First-principles data

Compound, Symmetry, System, Functional, Result
Ti15WS32, R-3m, ISPIN = 1, r2SCANh, average volume per atom 19.5 Å3/atom
Rb24MgCd7I40, I-4m2, -, HSEsol, theoretical Eg 3.65 eV
Sr5Sn2P6, Pbam, Sr-site Na (Na(Sr)), "r2SCAN, against HSE06's band edges", donor ionisation energy (EC − ED) 0.74 eV; depth ΔE of the deepest defect level from the closer of Ec and Ev 0.27 eV; dopant acceptor ionization energy EA − EV 0.27 eV
Li2UO4, Pnma, -, r2SCAN, K0 80 GPa
(101) Ti2Ta2Ni2C surface, I-4m2, -, r2SCAN, "r2SCAN E_ads(NH3, molecular) -1.23 eV"
Sc2HfN3, I4/mmm, -, r2SCAN, ΔHf -2.16 eV/atom
(102) YCu4Si3 surface, P4/mmm, -, r2SCAN, surface energy 1.30 J/m2
Fe2Co2NiAl, P-3m1, -, r2SCAN, mean E_vac for a set of vacancies 1.45 eV
Y5Mg24, I-43m, -, r2SCAN, K0 42 GPa
Ba4BiInO8, Cmmm, -, PBEsol, magnetic moment per atom 0.00 μB/atom
Sc3HgO, Pm-3m, -, r2SCAN+rVV10, theoretical Eg 0.00 eV
Pb2CdBr6, P-3, -, "the RPA on parting layers (on PBEsol's orbitals, with r2SCAN+rVV10's spacing and relaxation)", exfoliation energy in the random phase approximation 10.7 meV Å⁻²
telluronevskite (Bi3TeSe2), P-3m1, (0001) surface, rev-vdW-DF2, WF 4.67 eV
stannite-type copper cadmium tin selenide, -, face: (0 0 1), PBEsol, proportion of the equilibrium crystal habit covered by {001} faces 24.4 %
BiMoO4, Cmcm, -, "a learned potential, on slabs that it relaxed and DFT didn't", "weighted surface energy ⟨γ⟩ from the Wulff construction (slabs optimised with an ML potential, not with DFT) 0.80 J/m2; percentage area of the dominant form in the equilibrium habit, from slabs optimised with a machine-learned interatomic potential and not DFT 60 %; flatness of the Wulff construction from slabs optimized with a machine-learned interatomic potential and not with DFT 1.1; Wulff shape elongation (MLIP-relaxed slabs, no DFT relaxation) 1.01; sphericity of the equilibrium crystal shape from slabs relaxed with a machine-learning potential rather than DFT 0.917"
TaFeSi, Pnma, -, r2SCAN+rVV10, surface energy γ of the lowest-energy face in its most stable termination 2.94 J/m2; work function ϕ of the energetically favoured termination of the easiest-to-form crystal face 4.48 eV